* ordered Na$_{0.5}$Li$_{0.5}$NbS$_2$ [P$\bar{3}$m1]: PBEsol incompressibility 86 GPa
* LiNbCoAl [F$\bar{4}$3m], -0.8% uniaxial deformation along [110]: PBEsol mean atomic volume 12.8 Å³ per atom